Calculated properties

Si: silicon with 1 C, 2 N and 1 H added, and 1 Si removed, in charge state +1, structure 57fdb9 was studied in PBEsol, where its energy change from the start equals -0.30 eV.